DFT results

Cu2O(100) with 5.6 bridging OH per nm² (a model of copper's native oxide), carrying the product of Ru(EtCp)2 → C14H17Ru* + H* (by C-H scission, and then H2O leaves to the gas, taking the surface's OH with it), H2 adsorbed, lateral cell area: 1.43 nm² | r2SCAN+rVV10 (remark: not checked against measurements; the precursor's own reaction is doubtful; the reference surface relaxed to a lower form) | non-dissociative adsorption energy (negative if bound): -0.10 eV